{"formula": "(101) surface of α-cristobalite SiO2 with 4.9 Q³ silanols/nm²", "case": "band of the antisymmetric C-H stretch of CH3 bonded to O (4 modes per cell) at the reacting site after the step O-Hf(OMe)3* → O-HfH(OMe)2* + H2C=O (earlier: Hf(OMe)4 monomer binds at O-H and loses OMe as MeOH), A_cell = 1.6 nm²", "xc": "rev-vdW-DF2", "remark": "not checked against measurements; the product may have lower forms", "infrared intensity (per cell, field normal to the surface) [km/mol]": 30}
{"formula": "amorphous mixed oxide of indium, gallium and zinc in the atomic proportions 3:1:2", "case": "O atom (neighbours Zn at 1.95 Å (which has 4 O), In at 2.13 Å (5 O), In at 2.16 Å (5 O), In at 2.17 Å (6 O); 2.59 Å from the defect) at an O vacancy (charge 0; the missing O was bonded to 4 In; nearest metals In at 2.0 Å, In at 2.1 Å, In at 2.2 Å, In at 2.6 Å and Ga at 3.5 Å)", "xc": "r²SCAN", "remark": "not checked against measurements; a learned potential made the glass; includes a lasting rearrangement of the glass; with the core hole its sign may differ", "initial-state O 1s binding-energy shift (relative to its element's mean in the defect-free film) [eV]": 0.32, "initial-state O 1s binding-energy shift (relative to the same atom without the defect) [eV]": 0.57}
{"formula": "amorphous In-Zn-O with In:Zn = 5:1", "case": "In atom (bonded to 5 O; 3.96 Å from the defect) at an O vacancy (charge 0; the missing O was bonded to 3 In; nearest metals In at 1.7 Å, In at 1.8 Å, In at 2.1 Å, In at 3.5 Å and In at 3.8 Å)", "xc": "r²SCAN", "remark": "not checked against measurements; a learned potential made the glass; it may ionize in a larger cell; with the core hole its sign may differ", "initial-state In 1s binding-energy shift (relative to its element's mean in the defect-free film) [eV]": 0.07, "initial-state In 1s binding-energy shift (relative to the same atom without the defect) [eV]": 0.00}
{"formula": "reaction Al(Me-amd)(CH3)2* → Al(Me-amd)(CH3)* + CH3* on Al-terminated NiAl(100)", "case": "Me-amd: N,N'-dimethylacetamidinate", "xc": "harmonic transition-state theory on RPBE//rev-vdW-DF2", "remark": "close to its periodic image, so may depend on the cell's size", "log10 of the forward rate constant in s⁻¹ (200 °C)": 7.8, "log10 of the forward rate constant in s⁻¹ (300 °C)": 8.7, "log10 of the forward rate constant in s⁻¹ (400 °C)": 9.4, "log10 of the backward rate constant in s⁻¹ (300 °C, per site at unit coverages)": 0.8, "log10 of the reaction probability per collision from the gas (300 °C)": -4.4}
{"formula": "wet-etch step in which aqueous H3O⁺ cleaves the Si-Si bond of the Si cluster model Si(SiH3)2F-SiH3 by acid hydrolysis", "case": "3 additional explicit H₂O, etchant at 1 mol L⁻¹, associative reaction path", "xc": "LC-ωPBE-D3(BJ)/SMD//B3LYP-D4", "remark": "this method missed its lab check; a structure keeps a stray imaginary mode; probably too high, as the hydronium must stay beside the bond", "Gibbs energy of the intermediate relative to the separated reactants (adduct, 25 °C) [kJ/mol]": 90.9}
{"formula": "a-HfO2 on monolayer MoS2", "case": "O atom (bonded to 4 Hf at 2.02 to 2.70 Å; 2.3 Å from the defect's centre; 4.7 Å into the amorphous HfO2 from the interface) at an O vacancy (charge 0; 5.1 Å into the amorphous HfO2 from the interface) in a stack", "xc": "PBEsol ΔSCF on HSE06+D3(BJ) geometries", "remark": "atoms' shifts narrowly missed their lab check; one small model of the interface", "core-level O 1s binding-energy shift (relative to the mean line inside the amorphous HfO2 without the defect) [eV]": 0.33, "initial-state part of the O 1s shift (relative to the mean line inside the amorphous HfO2 without the defect) [eV]": 0.44, "final-state (screening) part of the O 1s shift (relative to the mean line inside the amorphous HfO2 without the defect) [eV]": -0.11}
{"formula": "antipolar Pbca phase of ZrO2", "case": "on a (011) polar-phase template at +2% epitaxial strain, each phase in its own minimum-energy orientation", "xc": "r2SCAN+rVV10", "mean Bader charge of Zr [e]": 2.69, "mean Bader charge of O [e]": -1.35}
{"formula": "the gas-phase protolysis SiBr4 + (CH3)2NNH2 → SiBr3NHN(CH3)2 + HBr", "xc": "PBE0-D3(BJ)//ωB97X-D3(BJ)", "reaction enthalpy at 298 K [kJ/mol]": 3.7}
{"formula": "bare wurtzite ZnO(10-10)", "case": "band of the symmetric Mo-O stretch of O bonded to Mo and three Zn (mixed with the Zn-O stretch of O bonded to Mo and three Zn; one mode per cell) at the reacting site after the step MoO2Cl2 → MoO2Cl* + Cl*, 1.3 nm² cell", "xc": "GGA-PBEsol", "remark": "such values missed their lab check in r2SCAN+rVV10; the product may have lower forms", "harmonic wavenumber [cm-1]": 577}
{"formula": "(0001) face of β-Si3N4 bearing 6.0 NH2 and 6.0 NH per 100 Å²", "case": "reaction N-H* + Ge(OEt)4 → N-Ge(OEt)3* + EtOH (first ligand exchange), lateral cell size 1.50 nm²", "xc": "HSE06-D3(BJ)//r2SCAN+rVV10", "computed gap of the thin slab with its surface states (before the step) [eV]": 4.14, "highest occupied level of the slab (before the step, relative to vacuum) [eV]": -4.87, "lowest unoccupied level of the slab (before the step, relative to vacuum) [eV]": -0.73, "computed gap of the thin slab with its surface states (at the transition state) [eV]": 4.27, "computed gap of the thin slab with its surface states (after the step, with any gaseous product gone) [eV]": 4.14, "highest occupied level of the slab (after the step, with any gaseous product gone, relative to vacuum) [eV]": -4.85}
{"formula": "amorphous In-Ga-Zn oxide (In:Ga:Zn = 1:3:6)", "case": "O atom (bonded to 3 Ga; 3.87 Å from the defect) at an O vacancy holding two H (charge +2; as one H on metal and a hydroxyl; the missing O was bonded to 1 Ga and 3 Zn; nearest metals Ga at 1.6 Å, Zn at 2.1 Å, Zn at 2.1 Å, Zn at 2.6 Å and In at 3.4 Å)", "xc": "r²SCAN", "remark": "such values missed their lab check; a learned potential made the glass", "quadrupole coupling C_Q of ¹⁷O [MHz]": 4.19, "field-gradient asymmetry η": 0.50}
{"formula": "the reaction SiH2I* → SiHI* + H* on Sc/Si-terminated ScSi(010) (axes c < a < b)", "xc": "rev-vdW-DF2", "remark": "this method missed its lab check; a bond is so stretched that an adsorbate may be little more than its pieces; the barrier may be far too high, as the path may not begin at the reactant's lowest pose; only an estimate, as no saddle converged; a reactant or product has no intact minimum", "activation barrier from the adsorbed reactant [eV]": 0.29}
{"formula": "ordered Hf0.5Zr0.5O2", "sg": "Pc", "case": "oxygen–zirconium divacancy (V(O)–V(Zr)), O site, CN = 1 Hf + 2 Zr, ⟨d⟩ = 2.11 Å, M = 0 μB (q = -2) and 1 μB (q = -3)", "xc": "r²SCAN", "remark": "the host also self-traps holes; such barriers missed their lab check, and real ones can be far lower", "classical capture barrier from the configuration-coordinate curves (hole capture at charge -3) [eV]": 2.39}
{"formula": "tetragonal (P42/nmc) HfO2 with Eu on 18.8% of the cation sites and compensating vacancies on 4.69% of the O sites", "case": "stress-free, one quasi-random Hf26Eu6O61 cell", "xc": "GGA-PBEsol", "remark": "not checked against measurements; the tetragonal cell is distorted, and is tetragonal only on average; nearer to cubic than to tetragonal", "shortest edge of the pseudocubic cell [Å]": 5.128, "middle edge of the pseudocubic cell [Å]": 5.134, "longest edge of the pseudocubic cell [Å]": 5.150}
{"formula": "dissociation of adsorbed HCOOH into adsorbed COOH and H on CH2CHCHCH2-precovered Mo(110) (1.8 CH2CHCHCH2 per nm²)", "case": "lateral cell area: 1.12 nm²", "xc": "harmonic transition-state theory on r2SCAN+rVV10//rev-vdW-DF2", "remark": "the same calculation in rev-vdW-DF2 missed its lab check on clean surfaces' barriers; the layer has a lower arrangement that the search missed; the barrier may be too high, as the path starts above the reactants' lowest state", "log10 of the forward rate constant in s⁻¹ (200 °C)": 11.6, "log10 of the forward rate constant in s⁻¹ (300 °C)": 11.9, "log10 of the forward rate constant in s⁻¹ (400 °C)": 12.2, "log10 of the backward rate constant in s⁻¹ (300 °C, per site at unit coverages)": 3.5}
{"formula": "amorphous In-Ga-O with In:Ga = 1:5", "case": "In atom (neighbours O at 2.06, 2.10, 2.12, 2.15 and 2.33 Å; nearest metal Ga at 2.94 Å), defect-free quenched configuration #7", "xc": "HSE06 ΔSCF on r2SCAN geometries", "remark": "not checked against measurements; a learned potential made the glass", "core-level In 3d binding-energy shift (relative to its element's mean in the defect-free film) [eV]": 0.13}
{"formula": "splitting of surface-bound SiHCl3 into adsorbed SiHCl2 and one chlorine adatom on the silicon-terminated (112) face of tetragonal MoSi2 precovered with 5.6 iodine atoms per square nanometer", "case": "lateral cell area: 1.24 nm²", "xc": "harmonic transition-state theory on r2SCAN+rVV10//rev-vdW-DF2", "remark": "the same calculation in rev-vdW-DF2 missed its lab check on clean surfaces' barriers; the surface itself rearranges; the layer rearranges into a higher form than its reference, and a lower one may exist; the barrier may be too high, as the path starts above the reactants' lowest state; the search may have missed a lower arrangement of the layer", "log10 of the backward rate constant in s⁻¹ (300 °C, per site at unit coverages)": -0.2}
{"formula": "ZrO2 + 9.38 at.% La + 9.38 at.% V (cation basis), orthorhombic Pbca, antipolar", "case": "fully relaxed, single Zr26La3V3O64 SQS", "xc": "DFT-LDA", "remark": "not checked against measurements; the polar phase is strongly distorted", "energy relative to the polar Pca21 phase [meV per formula unit]": 21.0}
{"formula": "amorphous mixed oxide of indium, gallium and zinc in the atomic proportions 3:2:1", "case": "H atom (neighbours Zn at 1.53 Å (which has 3 O), Ga at 2.00 Å (3 O); nearest O at 2.44 and 2.62 Å) at an O vacancy holding two H (charge 0; as two H on metals; the missing O was bonded to 1 In, 1 Ga and 1 Zn; nearest metals Ga at 1.8 Å, Zn at 1.9 Å, In at 2.2 Å, Ga at 3.2 Å and Ga at 3.5 Å)", "xc": "HSE06 on r2SCAN geometries", "remark": "such values missed their lab check, which had only other elements; a learned potential made the glass", "quadrupole coupling C_Q of ²H [MHz]": 0.080, "field-gradient asymmetry η": 0.20}
{"formula": "rutile TiO2", "sg": "P42/mnm", "case": "Cu on Ti's site, net spin 1 μB at charge -2 and 0 μB at charge -3", "xc": "DD-r2SCAN + one-dimensional multiphonon theory with HSE06 coupling", "remark": "a lower electronic state was found; depends on the cell's size; other routes probably dominate; such values missed their lab check badly, and real capture can be far faster", "direct multiphonon capture cross-section at 300 K (electron capture at charge -2) [cm²]": 3.8e-17}
{"formula": "the gas-phase ligand exchange TaH3Cl2 + SiH4 → TaH4Cl + SiH3Cl", "xc": "ωB97M-V//ωB97X-D3(BJ)", "Eckart tunneling factor at the highest transition state (100 °C)": 1, "Eckart tunneling factor at the highest transition state (200 °C)": 1, "Eckart tunneling factor at the highest transition state (300 °C)": 1, "Eckart tunneling factor at the highest transition state (400 °C)": 1}
{"formula": "In_Al near the a-Al2O3/a-InGa3Zn2O8 interface", "case": "0.0 Å into the amorphous InGa3Zn2O8 from interface 2, at a site bonded to 4 O, Fermi level at the VBM of amorphous InGa3Zn2O8, against tetragonal In and fcc Al", "xc": "HISS", "remark": "one site in one model; a hybrid's energy for a metal is a doubtful reference; not checked against measurements", "formation energy (charge +1) [eV]": 2.96, "formation energy (charge 0) [eV]": 4.41}
{"formula": "corundum (Al2O3)", "case": "Cr-for-Al substitution (Cr(Al)), charge -1, spin 2, about C1 symmetry, nucleus: Al with 6 O at 1.85 to 1.99 Å, 3.47 Å from the atom with the most spin", "xc": "HSE", "quadrupole coupling eQVzz/h of ²⁷Al [MHz]": -5.88, "field-gradient asymmetry η": 0.24, "net spin on the atom (in its Voronoi cell) [electrons]": 0.003, "net s spin on the atom (in its PAW sphere) [electrons]": 0.001, "net p spin on the atom (in its PAW sphere) [electrons]": 0.001, "net d spin on the atom (in its PAW sphere) [electrons]": 0.001}
{"formula": "the reaction H2* → 2 H* on Rh(211) precovered with 2.2 (MeCp) per nm²", "case": "1.78 nm² cell", "xc": "harmonic transition-state theory on r2SCAN+rVV10//rev-vdW-DF2", "remark": "the same calculation in rev-vdW-DF2 missed its lab check on clean surfaces' barriers; an adsorbed state may be short-lived; it may split as it lands; no saddle, as the path falls straight to the products; the slab's lower magnetic state isn't used", "log10 of the forward rate constant in s⁻¹ (200 °C)": 12.8, "log10 of the forward rate constant in s⁻¹ (300 °C)": 12.8, "log10 of the forward rate constant in s⁻¹ (400 °C)": 12.8}
{"formula": "Ag3Sn", "sg": "Pmmn", "case": "D0a structure, axes b < c < a, in shear on (010) along [100], other stresses relaxed", "xc": "r²SCAN", "stiffness of the softest long-wavelength acoustic wave (at 10.5% shear strain) [GPa]": 5.6}
{"formula": "reaction Cu(Me-amd)* → Cu* + Me-amd* on Al-terminated θ-CuAl2(001) precovered with 2.2 Me-amd per nm²", "case": "1.83 nm² cell, Me-amd: N,N'-dimethylacetamidinate", "xc": "harmonic transition-state theory on RPBE//rev-vdW-DF2", "remark": "the layer has a lower arrangement that the search missed; the saddle has no imaginary mode on a rigid slab; the surface itself rearranges; any barrier to entering the layer is left out; may be too fast, as any rise to the separated fragments isn't counted", "log10 of the reaction probability per collision from the gas (300 °C, if the layer doesn't block it)": 0.0}
{"formula": "distorted, bare (100) slab of cubic TaN", "case": "F atom (bonded to Ta of the surface) of reacted CF (split into C (on N and Ta) and F (on Ta)), adsorption density 0.65 nm⁻²", "xc": "PBEsol ΔSCF on r2SCAN+rVV10 geometries", "remark": "its lab check passed, but had no case like this; the thin slab distorts; the surface is metastable, as it has a lower form; the slab is probably too thin, so it may be 0.4 eV off; other products may be lower", "core-level F 1s binding energy (from the Fermi level, calibrated to one measured line) [eV]": 684.26}
{"formula": "monoclinic (P21/c) Hf0.5Zr0.5O2 with Eu on 12.5% of the cation sites and compensating vacancies on 3.12% of the O sites", "case": "stress-free, one quasi-random Hf14Zr14Eu4O62 cell", "xc": "r2SCAN+rVV10", "mean Born effective charge of Eu [e]": 4.02, "mean Born effective charge of Hf [e]": 5.12, "mean Born effective charge of Zr [e]": 5.19, "mean Born effective charge of O [e]": -2.59}
{"formula": "Pd atom inserted into amorphous Si3N4", "case": "charge q = +2, E_F − E_VBM = E_g/2, mean of the per-cell minimum-energy sites", "xc": "DD-PBE0 on r2SCAN geometries", "remark": "not checked against measurements; a learned potential made the glass; the guest binds to a flaw of the glass in some cells; the glass settled further in some cells", "solution energy (against a free Pd atom) [eV]": -0.17}
{"formula": "solid Lu(C13H28N3)3 (C13H28N3 has SMILES CC(C)N=C([N-]C(C)C)N(C(C)C)C(C)C)", "case": "molecular crystal, space group P21/c, Z = 4 in the primitive cell, hypothetical structure based on the Ce analogue", "xc": "PBE0-D4//rev-vdW-DF2", "remark": "the same calculation in rev-vdW-DF2 missed its lab check on differences between like compounds", "static sublimation energy (no vibrations) [kJ/mol]": 140.4, "sublimation enthalpy at 298 K (estimated as the static energy minus 2RT) [kJ/mol]": 135.4, "D4 dispersion part of the static sublimation energy [kJ/mol]": 177.7}
{"formula": "the gas-phase silylation Cu(hfac)(cod) + SiH4 → Cu(SiH3)(cod) + Hhfac", "case": "Hhfac: hexafluoroacetylacetone (enol), cod: 1,5-cyclooctadiene, hfac: hexafluoroacetylacetonate", "xc": "transition-state theory with Eckart tunneling on PBE0-D3(BJ)//ωB97X-D3(BJ)", "remark": "not checked against measurements", "log10 of the rate constant in cm³ molecule⁻¹ s⁻¹ (100 °C, high-pressure limit)": -28.3, "log10 of the rate constant in cm³ molecule⁻¹ s⁻¹ (200 °C, high-pressure limit)": -25.1, "log10 of the rate constant in cm³ molecule⁻¹ s⁻¹ (300 °C, high-pressure limit)": -23.0, "log10 of the rate constant in cm³ molecule⁻¹ s⁻¹ (400 °C, high-pressure limit)": -21.5}
{"formula": "amorphous mixed oxide of indium, gallium and zinc in the atomic proportions 1:2:1", "case": "O atom (bonded to 3 Ga; 2.77 Å from the defect) at an O vacancy (charge 0; the missing O was bonded to 2 Ga and 1 Zn; nearest metals Ga at 1.6 Å, Ga at 1.9 Å, Zn at 2.6 Å, Ga at 3.0 Å and Ga at 3.1 Å)", "xc": "LAK on r2SCAN geometries", "remark": "such values missed their lab check; a learned potential made the glass", "quadrupole coupling C_Q of ¹⁷O [MHz]": 5.77}